DFT-r2SCAN predicts that InHfCo2 [Fm-3m] has an E_form of -0.30 eV atom⁻¹.

r2SCAN+rVV10 gives Pd3Nd2Sb4 [P63/mcm] an E_form of -0.78 eV atom⁻¹.

r2SCAN+rVV10 gives YbSiBr6 [P-31m] an E_form of -1.34 eV atom⁻¹.

r2SCAN+rVV10 predicts that Bi4TeS5 [C2/m] has an E_form of -0.29 eV atom⁻¹.

r2SCAN+U predicts that Ir2CoNiO6 [Pmmm] has an E_form of -1.07 eV atom⁻¹.

DFT-r2SCAN predicts that BeZnMgO3 [Pbca] has an E_form of -2.46 eV atom⁻¹.

DFT-r2SCAN gives PdRuMoO6 [P-1] an E_form of -1.32 eV atom⁻¹.

DFT-r2SCAN predicts that InLi4O2 [R-3m] has an E_form of -1.57 eV atom⁻¹.

DFT-r2SCAN gives Sc3Si2 [P4/mbm] an E_form of -0.77 eV atom⁻¹.

r2SCAN+rVV10 gives Ga2Cu3Sb3 [P21/c] an E_form of -0.05 eV atom⁻¹.

DFT-r2SCAN gives GaSc2B2 [Cmmm] an E_form of -0.73 eV atom⁻¹.

DFT-r2SCAN gives W4Ge3 [C2/m] an E_form of 0.12 eV atom⁻¹.

DFT-r2SCAN predicts that Rh12Mn2P7 [P-6] has an E_form of -0.74 eV atom⁻¹.

DFT-r2SCAN gives Zr2GeN4 [Fd-3m] an E_form of -1.08 eV atom⁻¹.

r2SCAN+U gives NiTeO4 [P21212] an E_form of -1.15 eV atom⁻¹.

DFT-r2SCAN predicts that VCdCaO3Te [P4/nmm] has an E_form of -1.97 eV atom⁻¹.